Relaxed structures from a DFT study of interstitial O near the interface of ZrO2/SiO2 on Si(001)

They can include metastable forms and reference structures, such as a clean host or a free molecule. Learned potentials proposed many of the starting structures, and made any amorphous part.

A periodic cell (H4O130Si122Zr33), relaxed in r2SCAN:
289
Lattice="10.8885 0 0 0 10.8885 0 1.0815 -0.3679 38.1182" pbc="T T T"
Si 2.077 6.979 0.316
O 8.398 8.146 0.335
Si 9.539 9.298 0.319
Si 1.694 1.74 0.368
O 2.972 2.725 0.431
Si 4.097 3.891 0.425
Si 7.309 6.941 0.429
Si 4.168 9.358 0.401
Si 7.559 1.824 0.538
Si 9.263 3.577 0.581
Si 2.901 0.028 1.628
Si 0.327 8.11 1.593
Si 5.703 8.151 1.725
Si 8.505 0.041 1.768
Si 5.761 2.77 1.774
Si 8.386 5.362 1.815
Si 0.151 2.724 1.85
Si 3.035 5.472 1.857
Si 4.326 1.348 3.011
Si 9.842 6.774 3.019
Si 1.603 9.517 3.02
Si 1.576 4.119 3.109
Si 7.071 9.544 3.051
Si 9.828 1.299 3.225
Si 7.016 4.109 3.218
Si 4.398 6.824 3.167
Si 5.682 -0.001 4.434
Si 2.974 2.712 4.427
Si 8.451 8.15 4.406
Si 8.419 2.707 4.518
Si 0.243 5.463 4.501
Si 2.973 8.2 4.455
Si 0.305 10.82 4.521
Si 5.695 5.463 4.58
Si 7.032 1.345 5.821
Si 1.644 1.353 5.831
Si 4.299 4.068 5.835
Si 1.618 6.826 5.815
Si 7.102 6.83 5.849
Si 4.338 9.541 5.83
Si 9.783 9.484 5.824
Si 9.782 4.084 5.855
Si 2.99 0.01 7.225
Si 8.412 -0.021 7.168
Si 0.264 2.709 7.202
Si 5.68 2.714 7.188
Si 8.427 5.444 7.232
Si 2.956 5.454 7.188
Si 0.248 8.143 7.21
Si 5.71 8.178 7.204
Si 9.757 1.344 8.533
Si 4.336 6.794 8.545
Si 1.608 9.513 8.549
Si 4.352 1.375 8.579
Si 1.609 4.102 8.551
Si 7.034 4.068 8.552
Si 9.784 6.801 8.591
Si 7.073 9.535 8.562
Si 5.732 0.016 9.928
Si 11.094 -0.039 9.896
Si 8.383 2.691 9.916
Si 2.994 2.772 9.912
Si 5.683 5.429 9.929
Si 11.135 5.429 9.946
Si 2.987 8.165 9.916
Si 8.407 8.163 9.949
Si 1.596 1.365 11.139
Si 4.388 9.525 11.249
Si 7.059 1.348 11.35
Si 4.353 4.093 11.345
Si 9.717 4.07 11.255
Si 1.619 6.807 11.275
Si 7.024 6.798 11.287
Si 9.742 9.523 11.334
Si 3.001 0.07 12.475
Si 11.089 2.64 12.51
Si 11.143 8.152 12.649
Si 5.713 2.716 12.736
Si 8.368 5.436 12.653
Si 2.993 5.504 12.675
Si 5.709 8.172 12.692
Si 8.359 -0.052 12.764
Si 1.555 4.034 13.778
Si 1.7 9.588 13.808
Si 4.31 1.3 14.004
Si 9.807 1.309 13.999
Si 9.762 6.795 13.995
Si 7.04 4.102 14.115
Si 4.278 6.92 14.104
Si 7.027 9.47 14.213
Si 2.648 2.511 15.145
Si 0.581 0.16 15.236
Si 10.967 5.169 15.159
Si 8.748 2.936 15.298
Si 3.306 8.77 15.306
Si 5.13 10.395 15.319
Si 5.861 5.76 15.388
Si 8.269 7.836 15.522
O 1.59 1.373 15.643
O 9.875 4.059 15.729
O 7.085 6.754 15.806
H 0.881 5.808 16.221
O 3.059 3.323 16.473
O 8.203 2.154 16.612
O 11.226 10.223 16.618
H 5.424 -0.06 16.713
O 5.077 5.436 16.764
O 2.518 8.651 16.753
O 8.95 8.122 16.974
Si 1.309 9.356 17.625
O 6.479 3.591 17.834
Si 2.578 3.386 18.034
O 10.02 5.923 17.989
Si 7.84 2.742 18.1
O 1.056 3.995 18.095
Si 5.311 4.665 18.175
Si 9.796 7.511 18.248
O 11.253 8.22 18.262
O 9.216 3.5 18.544
O 2.641 1.903 18.629
O 3.828 4.213 18.681
Si 10.495 4.522 18.7
O 1.981 10.274 18.753
O 7.356 1.594 19.091
O 5.966 5.589 19.309
Si 2.053 0.769 19.622
O 8.993 7.786 19.632
O 11.427 1.253 19.955
O 6.575 10.148 20.076
O 10.75 4.809 20.245
Si 7.466 0.598 20.369
O 9.072 0.319 20.463
O 2.931 0.604 20.947
Si 6.391 5.262 20.852
Si 10.337 1.063 21.121
O 7.836 4.598 21.092
Si 9.198 8.078 21.235
O 5.28 4.229 21.461
O 6.377 6.747 21.503
Zr 5.909 8.883 21.459
O 10.411 9.016 21.521
O 3.22 5.806 21.681
O 4.041 8.27 21.696
O 7.04 1.232 21.774
O 10.004 2.472 21.912
Zr 9.733 4.53 21.889
O 9.33 6.667 22.073
O 7.879 8.671 22.063
O 2.875 3.183 22.202
Si 3.884 4.433 22.225
O 1.493 7.704 22.229
O 10.946 0.309 22.417
Si 2.988 7.248 22.378
O 5.213 10.401 22.716
Zr 3.205 1.08 22.887
O 11.308 4.886 23.199
Zr 11.536 9.256 23.187
Zr 7.603 6.753 23.358
O 2.534 9.996 23.398
Zr 6.523 0.893 23.7
O 4.893 2.053 23.728
O 1.58 1.84 23.781
O 6.469 5.144 23.815
O 3.83 4.703 23.863
O 8.861 4.918 23.959
O 5.857 7.767 23.967
Zr 10.402 1.562 24.057
O 8.377 2.024 24.071
O 3.346 7.314 24.052
Zr 1.868 3.856 24.204
Zr 4.365 9.321 24.334
O 8.739 7.502 24.844
O 11.444 7.847 24.767
O 10.623 10.63 24.833
Zr 10.404 6.029 24.866
Zr 7.493 3.67 25.03
Zr 5.015 6.042 24.988
O 6.223 10.156 25.042
O 3.723 0.37 25.239
O 10.962 3.162 25.288
O 1.363 5.494 25.594
O 6.556 1.708 25.692
O 2.706 3.054 25.926
O 5.605 4.108 25.866
Zr 4.562 2.269 26.068
Zr 2.103 7.347 26.128
O 3.693 8.773 26.204
O 6.649 6.349 26.359
O 3.751 6.062 26.569
O 8.576 9.77 26.624
O 9.705 6.041 26.737
O 8.018 3.792 26.931
Zr 8.266 7.63 26.868
Zr 10.474 10.474 26.92
Zr 6.746 -0.256 26.96
O 1.465 0.826 26.982
O 1.228 9.142 27.041
O 9.912 1.537 27.086
Zr 2.98 10.455 27.147
Zr 0.884 2.764 27.191
O 4.788 0.671 27.524
Zr 6.441 4.809 27.827
O 6.548 8.78 27.882
O 4.945 3.313 28.077
O 1.843 6.886 28.182
O 9.884 7.951 28.216
O 7.354 1.153 28.268
O 10.367 4.02 28.335
O 2.262 3.668 28.371
Zr 3.214 5.431 28.543
Zr 8.92 2.532 28.575
O 7.812 6.311 28.675
Zr 9.803 5.916 28.971
O 5.156 6.078 28.981
O 10.539 10.375 28.991
O 2.775 9.717 29.102
Zr 11.644 8.543 29.174
Zr 5.636 1.806 29.337
O 11.597 1.884 29.457
O 7.259 3.529 29.464
Zr 6.046 7.806 29.596
O 3.657 1.482 29.895
O 5.667 -0.179 29.996
Zr 2.217 2.881 30.32
O 10.976 6.937 30.29
O 2.839 4.999 30.412
O 9.151 1.931 30.487
Zr 3.888 10.357 30.678
Zr 10.759 0.485 30.796
O 9.36 4.711 30.931
O 4.639 8.392 30.931
O 7.388 7.8 30.968
O 11.554 9.384 31.059
O 5.685 2.779 31.226
Zr 7.764 3.257 31.58
O 0.898 3.784 31.627
O 1.72 0.916 31.817
Si 10.461 4.546 32.106
O 3.263 3.25 32.256
O 9.619 -0.01 32.415
O 2.233 7.303 32.379
Zr 11.115 7.932 32.414
O 4.258 0.954 32.503
Si 4.686 2.551 32.501
Zr 2.437 5.232 32.523
Si 7.637 8.173 32.519
O 7.542 1.58 32.613
O 4.327 5.902 32.627
O 3.13 9.777 32.714
O 7.353 4.798 32.791
O 11.083 5.848 32.806
O 9.147 7.8 32.811
O 7.252 9.734 32.767
Si 2.747 0.436 33.007
Zr 4.104 7.76 33.002
Si 8.164 0.176 33.094
O 9.867 3.53 33.277
O 6.562 7.283 33.466
O 5.373 2.957 33.837
Si 6.966 5.724 34.051
O 11.339 8.877 34.202
O 2.423 0.956 34.476
O 2.319 5.281 34.542
O 8.102 0.262 34.733
Si 10.293 3.465 34.876
O 5.833 5.049 34.984
O 3.619 7.54 34.969
O 11.824 2.97 35.192
Si 5.377 3.482 35.433
Si 2.342 2.185 35.545
O 9.975 4.929 35.504
O 9.267 2.444 35.563
Si 8.789 6.068 35.567
Si 2.572 6.465 35.576
O 9.523 7.518 35.601
Si 10.967 8.266 35.621
Si 7.956 1.511 35.739
O 3.721 3.004 35.658
O 6.597 2.347 35.799
O 1.202 7.205 36.08
O 10.917 9.343 36.903
O 2.146 1.387 36.998
O 5.481 4.052 37.106
O 2.975 5.814 37.06
O 8.088 5.962 37.092
O 8.155 0.853 37.239
H 5.884 9.564 37.309
H 10.894 3.672 37.414
O 4.155 7.851 38.11

A periodic cell (H8O261Si244Zr66), relaxed in HSE06:
579
Lattice="10.8885 10.8885 0 -10.8885 10.8885 0 1.0815 -0.3679 38.1182" pbc="T T T"
O -2.555 8.086 0.239
O -8.008 13.603 0.161
O 2.877 13.595 0.19
Si -1.423 9.25 0.294
Si -6.844 14.74 0.288
Si 4.062 14.711 0.308
O -2.496 19.043 0.271
Si -1.343 20.186 0.333
Si 1.611 1.727 0.422
Si 2.013 7.05 0.366
Si 4.137 9.367 0.45
Si 2.062 17.919 0.402
Si -3.682 6.954 0.526
Si -6.751 9.388 0.466
Si 1.636 12.577 0.461
Si -1.69 3.566 0.639
Si -3.358 12.691 0.608
Si 7.538 12.667 0.598
Si -3.584 17.876 0.574
Si -1.667 14.45 0.673
Si 0.263 8.142 1.566
Si -8.038 10.946 1.644
Si 0.302 19.019 1.588
Si 3.036 5.459 1.718
Si -2.396 10.896 1.741
Si 2.867 10.914 1.664
Si 5.702 13.646 1.685
Si -5.197 13.681 1.677
Si -2.563 5.372 1.827
Si -5.233 8.184 1.788
Si 5.675 8.182 1.772
Si 8.519 10.91 1.766
Si 3.067 16.325 1.75
Si 0.126 2.758 1.874
Si 0.141 13.62 1.895
Si -2.513 16.268 1.869
Si -1.083 6.785 3.017
Si -9.318 9.529 3.034
Si 1.548 9.517 3.029
Si 4.305 12.249 3.014
Si -6.594 12.272 2.999
Si 1.582 4.156 3.085
Si 4.363 6.788 3.136
Si -3.835 9.564 3.082
Si 7.066 9.564 3.081
Si 1.594 15.028 3.1
Si -1.045 17.68 3.051
Si -1.073 1.299 3.232
Si -3.942 4.091 3.187
Si -6.521 6.786 3.163
Si -1.085 12.161 3.222
Si -3.939 14.993 3.188
Si -7.946 8.182 4.423
Si -2.46 8.156 4.399
Si 2.937 8.175 4.409
Si -5.24 10.915 4.41
Si 5.661 10.903 4.421
Si -7.939 13.627 4.401
Si 2.959 13.612 4.411
Si -2.452 19.046 4.405
Si -2.515 2.705 4.473
Si 0.233 5.481 4.463
Si -10.603 10.829 4.524
Si 0.277 10.82 4.526
Si -2.518 13.585 4.463
Si 0.256 16.361 4.483
Si -5.219 5.453 4.568
Si -5.228 16.35 4.559
Si -1.133 4.089 5.804
Si 4.272 4.076 5.83
Si -3.808 6.826 5.833
Si 1.59 6.834 5.805
Si -6.577 9.539 5.793
Si -1.131 9.484 5.827
Si 4.307 9.531 5.788
Si -3.886 12.245 5.809
Si 1.627 12.247 5.815
Si 7.008 12.244 5.814
Si -9.258 12.256 5.814
Si -1.133 14.969 5.801
Si 4.277 14.958 5.836
Si -3.811 17.716 5.829
Si 1.6 17.726 5.819
Si -1.126 20.382 5.828
Si -2.506 10.876 7.142
Si 8.387 10.878 7.148
Si 0.235 2.721 7.16
Si -2.474 5.443 7.197
Si 2.929 5.464 7.165
Si 0.229 8.147 7.195
Si -5.203 8.184 7.167
Si 5.682 8.182 7.166
Si -7.915 10.901 7.189
Si 2.972 10.894 7.189
Si -5.232 13.611 7.168
Si 0.234 13.605 7.161
Si 5.66 13.607 7.174
Si -2.477 16.328 7.19
Si 2.938 16.351 7.171
Si 0.229 19.039 7.197
Si -1.151 1.357 8.507
Si -3.868 4.075 8.53
Si 1.58 4.108 8.52
Si -6.57 6.804 8.523
Si 4.313 6.802 8.52
Si -9.297 9.524 8.529
Si -3.841 9.539 8.533
Si 1.59 9.52 8.528
Si 7.046 9.539 8.531
Si -1.154 12.241 8.504
Si -3.871 14.964 8.526
Si 1.58 14.995 8.519
Si -1.124 6.8 8.57
Si -6.556 12.262 8.555
Si 4.332 12.258 8.554
Si -1.127 17.688 8.564
Si 2.97 2.777 9.87
Si -5.22 5.439 9.895
Si 0.228 5.433 9.918
Si 5.665 5.438 9.892
Si -7.918 8.175 9.889
Si -2.503 8.17 9.911
Si 2.97 8.173 9.89
Si 8.383 8.169 9.908
Si -5.177 10.905 9.9
Si 0.186 10.86 9.859
Si 5.712 10.904 9.901
Si 11.076 10.862 9.86
Si -2.524 13.588 9.884
Si 8.367 13.589 9.888
Si 2.97 13.664 9.868
Si 0.227 16.322 9.914
Si 1.577 1.374 11.107
Si 1.576 12.261 11.104
Si -1.187 4.079 11.231
Si 7.002 6.809 11.25
Si -6.516 9.528 11.23
Si 4.372 9.527 11.23
Si -1.188 14.967 11.226
Si 1.601 17.702 11.247
Si 4.331 4.099 11.303
Si -3.883 6.81 11.253
Si 1.602 6.813 11.25
Si -1.166 9.532 11.297
Si 9.722 9.532 11.294
Si -3.846 12.241 11.318
Si 7.042 12.241 11.319
Si 4.331 14.987 11.302
Si -7.905 10.968 12.435
Si 2.983 10.968 12.433
Si 0.188 2.647 12.468
Si 0.186 13.536 12.464
Si -2.536 5.456 12.609
Si 2.98 5.51 12.641
Si 0.234 8.165 12.61
Si -2.537 16.345 12.605
Si 2.979 16.399 12.638
Si 0.234 19.054 12.608
Si -5.192 8.173 12.666
Si 5.696 8.172 12.666
Si -2.544 10.843 12.729
Si 8.345 10.842 12.729
Si -5.198 13.612 12.691
Si 5.691 13.612 12.691
Si 1.543 4.038 13.742
Si 1.542 14.927 13.738
Si -9.208 9.598 13.772
Si 1.681 9.599 13.772
Si -1.146 6.812 13.965
Si -6.599 12.2 13.964
Si -1.093 12.207 13.96
Si 4.289 12.2 13.962
Si 9.795 12.206 13.961
Si -1.147 17.701 13.961
Si -6.624 6.917 14.083
Si 4.265 6.916 14.085
Si -3.865 15.008 14.057
Si 7.023 15.006 14.06
Si -3.872 9.473 14.184
Si 7.017 9.472 14.182
Si 2.63 2.514 15.106
Si 0.054 5.173 15.101
Si 2.629 13.404 15.102
Si 0.054 16.063 15.097
Si 0.572 0.178 15.19
Si -2.156 2.96 15.227
Si 3.29 8.774 15.25
Si 0.572 11.067 15.188
Si -2.156 13.852 15.224
Si -7.6 8.774 15.251
Si -5.779 10.397 15.262
Si 5.11 10.398 15.26
Si -5.025 5.763 15.353
Si 5.866 5.761 15.354
Si -2.636 7.841 15.503
Si 8.252 7.841 15.502
O 1.573 1.386 15.63
O 1.573 12.276 15.629
O -1.04 4.076 15.699
O -1.039 14.967 15.697
O -3.815 6.76 15.801
O 7.075 6.759 15.802
H 0.835 5.794 16.192
H 0.836 16.685 16.187
O 3.04 14.214 16.448
O 3.04 3.321 16.453
O 0.327 10.245 16.588
O -2.715 13.094 16.558
O 8.177 13.087 16.562
O 0.328 21.134 16.59
O 2.507 8.659 16.718
H -5.498 10.822 16.663
H 5.391 10.824 16.661
O 2.506 19.547 16.72
O 5.139 5.395 16.765
O 5.133 16.29 16.763
O -1.972 8.101 16.991
O -1.97 18.99 16.989
Si 1.299 9.367 17.564
Si 1.299 20.256 17.567
Si 2.579 3.393 18.001
O -0.848 5.936 18.044
Si 2.58 14.282 17.996
O -4.416 14.431 17.966
O 6.474 14.436 17.951
O -0.845 16.826 18.042
O 1.066 4.006 18.13
Si -3.021 13.617 18.058
Si 7.865 13.616 18.059
O 1.067 14.895 18.129
Si 5.316 4.647 18.177
Si -1.092 7.525 18.239
Si 5.315 15.536 18.171
Si -1.093 18.414 18.239
O 0.349 8.258 18.253
O 0.347 19.149 18.257
O -1.667 3.5 18.534
O -1.665 14.39 18.532
O -8.249 12.805 18.628
O 2.642 12.804 18.617
O 3.824 4.213 18.669
Si -0.39 4.516 18.694
O -8.913 10.272 18.725
O 1.972 10.271 18.723
O 3.825 15.099 18.666
Si -0.388 15.406 18.693
O -3.395 12.402 19.028
O 7.478 12.412 19.037
O -4.959 5.57 19.352
O 5.93 5.572 19.356
Si -8.84 11.652 19.571
Si 2.049 11.653 19.564
O -1.857 7.777 19.674
O -1.863 18.661 19.672
O 0.541 1.24 19.955
O -4.25 10.115 20.044
O 0.544 12.136 19.95
O 6.628 10.118 20.05
O -0.186 4.748 20.271
Si -3.362 11.459 20.325
Si 7.517 11.462 20.33
O -0.185 15.638 20.27
O -1.778 11.144 20.547
O 9.101 11.145 20.542
Si -4.533 5.207 20.873
O -7.969 11.485 20.916
O 2.924 11.486 20.907
Si -4.53 16.098 20.877
Si -0.513 1.027 21.136
Si -0.504 11.92 21.135
O -3.087 4.564 21.159
O -3.084 15.452 21.159
Si -1.7 8.011 21.277
Si -1.701 18.899 21.274
Zr -4.929 8.827 21.361
Zr 5.959 8.828 21.37
O -5.624 15.066 21.515
O 5.263 15.061 21.51
O -4.555 6.675 21.574
O 6.338 6.677 21.579
O -0.536 8.968 21.678
O -3.839 12.128 21.708
O 7.046 12.127 21.717
O -0.53 19.851 21.663
O 3.236 5.779 21.766
O 3.239 16.664 21.759
Zr -1.187 4.477 21.886
Zr -1.184 15.369 21.886
O -0.871 2.418 21.954
O -6.769 8.25 21.971
O 4.119 8.25 21.966
O -0.865 13.309 21.955
O -1.582 6.604 22.126
O -3.055 8.585 22.071
O 7.838 8.587 22.075
O -1.582 17.493 22.127
O 2.837 3.171 22.241
O 2.834 14.055 22.232
Si 3.878 4.387 22.282
O 1.53 7.699 22.26
Si 3.875 15.27 22.276
O 1.531 18.582 22.253
O 0.146 0.291 22.423
O 0.168 11.188 22.419
Si 3.001 7.202 22.476
Si 3 18.086 22.471
O -5.52 10.295 22.653
O 5.37 10.292 22.667
Zr -7.768 11.936 22.834
Zr 3.118 11.937 22.824
O 0.374 4.817 23.231
Zr 0.676 9.244 23.217
O 0.376 15.699 23.236
Zr 0.673 20.124 23.212
Zr -3.33 6.648 23.396
O -8.322 9.973 23.366
O 2.574 9.978 23.372
Zr -3.325 17.543 23.404
Zr -4.325 11.768 23.604
Zr 6.562 11.766 23.616
O -6.025 12.844 23.666
O 4.854 12.833 23.673
O 1.582 1.834 23.815
O 1.593 12.723 23.827
O 3.84 4.609 23.935
O -4.439 5.035 23.935
O 3.84 15.491 23.93
O -4.437 15.931 23.938
Zr -0.475 1.555 24.048
O -2.053 4.894 24.017
Zr -0.468 12.451 24.049
O -2.051 15.782 24.018
O 3.33 7.225 24.142
O -5.023 7.632 24.135
O 5.867 7.635 24.143
O -2.491 12.906 24.09
O 8.394 12.905 24.095
O 3.328 18.105 24.137
Zr 1.832 3.846 24.248
Zr -6.468 9.218 24.221
Zr 4.419 9.224 24.24
Zr 1.836 14.734 24.257
Zr -0.486 6.046 24.822
O 0.554 7.854 24.782
O -0.265 10.642 24.841
O 10.615 10.635 24.847
Zr -0.484 16.927 24.834
O 0.556 18.733 24.776
O -2.188 7.465 24.861
O -2.183 18.345 24.877
O -4.676 10.179 24.976
O 6.216 10.177 24.991
Zr 5.016 5.951 25.099
Zr -3.394 14.529 25.135
Zr 7.493 14.529 25.14
Zr 5.012 16.836 25.094
O -7.194 11.222 25.178
O 3.696 11.212 25.206
O 0.091 3.086 25.349
O 0.096 13.977 25.358
O 1.354 5.498 25.555
O -4.329 12.592 25.618
O 6.555 12.594 25.622
O 1.361 16.383 25.558
Zr -6.372 13.102 25.815
Zr 4.515 13.094 25.822
O 2.693 3.033 25.983
O 2.696 13.926 26.001
O -5.315 14.919 26.049
Zr 2.12 7.327 26.139
O -7.199 8.779 26.126
O 3.69 8.774 26.145
O 5.573 14.92 26.051
Zr 2.126 18.213 26.132
O -4.211 6.292 26.442
O 6.684 6.286 26.453
O 3.732 6.038 26.634
O -2.306 9.789 26.616
O 8.587 9.771 26.639
O 3.741 16.928 26.634
O -1.136 6.02 26.698
O -1.121 16.901 26.711
Zr -2.612 7.607 26.869
Zr 8.29 7.589 26.89
Zr -0.385 10.436 26.909
Zr 10.504 10.438 26.915
Zr -4.097 10.68 26.854
Zr 6.791 10.655 26.874
O 1.452 0.796 26.99
O -2.917 3.771 27.041
O 1.268 9.144 27.011
Zr -7.878 10.48 27.021
Zr 3.009 10.475 27.045
O 1.457 11.687 27.002
O -2.916 14.651 27.034
O 1.264 20.029 27.003
Zr 0.916 2.74 27.25
O -0.971 12.367 27.16
O 9.913 12.366 27.167
Zr 0.923 13.629 27.265
O -6.196 11.796 27.452
O 4.695 11.799 27.468
O 6.474 8.835 27.698
O -4.415 8.86 27.685
Zr -4.402 15.813 28.016
Zr 6.477 15.82 28.007
O -0.933 7.967 28.115
O -0.922 18.831 28.146
O 1.877 6.884 28.19
O 1.886 17.77 28.183
O -0.516 3.942 28.326
O -3.651 12.048 28.301
O 7.249 12.039 28.296
O -0.518 14.829 28.337
O 2.237 3.763 28.435
Zr -2.019 13.391 28.532
Zr 8.871 13.395 28.543
O 2.225 14.666 28.462
Zr 3.344 5.476 28.628
O -5.994 14.573 28.587
O 4.888 14.575 28.583
Zr 3.343 16.366 28.64
O -2.892 6.213 28.664
O -2.871 17.075 28.679
Zr -0.963 5.892 28.863
Zr -0.935 16.78 28.893
O -5.7 6.413 28.98
O 5.191 6.399 28.986
O -8.091 9.691 28.996
O 2.763 9.699 29.035
O 10.603 10.337 29.017
O -0.289 10.358 29
Zr 0.8 8.531 29.126
Zr 0.829 19.415 29.121
Zr -5.315 12.779 29.347
Zr 5.583 12.784 29.328
O 0.855 1.881 29.507
Zr -5.13 8.353 29.525
O 0.873 12.781 29.533
O 7.259 14.344 29.548
Zr 5.792 8.325 29.553
O -3.605 14.367 29.556
O -5.505 10.526 29.808
O 5.405 10.491 29.786
O -7.198 12.412 30.017
O 3.714 12.407 30.037
O 0.105 6.969 30.248
Zr 2.299 2.967 30.344
O 0.178 17.856 30.262
O 9.208 12.744 30.432
O -1.672 12.761 30.426
Zr 2.326 13.86 30.369
O 2.805 5.108 30.5
O 7.441 8.266 30.506
O 2.884 15.992 30.529
O -3.542 8.276 30.562
Zr -7.31 10.377 30.668
Zr 3.623 10.367 30.67
Zr -0.029 11.382 30.743
Zr 10.867 11.384 30.742
O -1.432 4.639 30.907
O 0.837 9.383 31.036
O -1.338 15.526 30.977
O 0.96 20.275 31.027
O -6.463 8.511 31.055
O 4.448 8.493 31.072
O -5.094 13.447 31.403
O 5.828 13.366 31.413
Zr -2.988 14.141 31.551
Zr 7.869 14.121 31.565
O 1.922 0.877 31.765
O 0.955 3.697 31.782
O 1.917 11.76 31.785
O 1.073 14.596 31.864
Si -0.405 4.502 32.126
Si -3.235 8.44 32.137
Si 7.796 8.468 32.064
O 3.408 3.385 32.239
O 3.514 14.271 32.242
Si -0.29 15.406 32.19
O -3.835 4.929 32.277
Zr 0.196 7.925 32.327
O -3.754 15.834 32.329
O -1.62 18.847 32.344
Zr 0.359 18.808 32.343
O 2.262 7.266 32.419
O -1.793 7.854 32.404
O -1.056 10.968 32.433
O 2.456 18.114 32.442
O 7.491 9.994 32.464
O 9.899 11.021 32.471
Zr 2.346 5.205 32.574
O 4.455 5.952 32.603
O -3.483 9.972 32.567
Si -6.127 13.523 32.667
Si 4.818 13.461 32.691
Zr 2.554 16.084 32.654
O 0.231 5.833 32.764
O 3.17 9.824 32.829
O -3.083 12.622 32.792
O 7.808 12.612 32.832
O 0.371 16.745 32.793
O -4.427 7.594 32.943
O 6.691 7.584 32.913
O -7.707 9.853 32.873
O -6.66 12.02 33.022
O 4.236 11.979 33.037
Zr 3.968 7.93 33.143
Zr -6.775 7.994 33.138
Si -2.504 11.159 33.116
Si 8.425 11.16 33.113
O 4.723 16.822 33.13
Si 2.723 11.345 33.151
Si -8.167 11.383 33.151
O -1.147 3.598 33.278
Si -4.528 5.936 33.291
Si 6.74 6.021 33.413
O -1.038 14.519 33.353
O 5.119 5.992 33.888
O 5.432 14.148 34.038
O -5.496 14.188 34.009
O 0.226 8.728 34.139
O 0.418 19.655 34.15
O 1.917 0.81 34.481
O 2.424 5.269 34.539
O 1.953 11.605 34.512
O 2.46 16.137 34.617
O -3.734 5.846 34.71
O 8.289 10.948 34.732
O -2.595 11.034 34.743
O -3.295 16.742 34.738
Si -0.909 3.445 34.928
O 3.276 7.699 34.989
Si -0.794 14.326 34.988
O 3.558 18.506 35.01
O 0.624 2.907 35.276
O 0.691 13.693 35.327
O 3.485 2.544 35.528
O -1.292 4.907 35.49
O -1.69 7.469 35.461
O 3.523 13.35 35.545
O 8.816 13.376 35.468
O -2.057 13.47 35.493
Si -5.78 13.703 35.547
O -1.413 18.387 35.544
Si 1.957 1.964 35.629
Si 2.376 6.484 35.607
Si -0.192 8.131 35.569
Si 5.14 13.632 35.572
O -0.97 15.801 35.619
Si 0.043 19.118 35.616
Si -2.441 6.054 35.684
O 6.235 12.421 35.718
O -4.653 12.516 35.709
Si 2.007 12.75 35.666
Si 2.572 17.368 35.654
Si 7.846 12.108 35.765
Si -3.042 12.201 35.766
Si -2.098 16.958 35.793
O 0.854 6.947 35.905
O 1.128 17.999 36.008
O -0.101 9.201 36.815
O 5.461 14.636 36.819
O -5.463 14.704 36.803
O 0.035 20.183 36.87
O 1.88 1.266 37.092
O 2.841 5.93 37.063
O 1.931 12.053 37.126
O 2.991 16.76 37.103
O -3.047 5.986 37.189
O -2.84 16.868 37.227
O -2.71 11.719 37.262
O 8.188 11.653 37.267
H -0.134 3.627 37.427
H -5.014 9.59 37.376
H 5.86 9.585 37.362
H -0.091 14.497 37.467
O -6.753 7.891 38.108
O 4.136 7.871 38.081
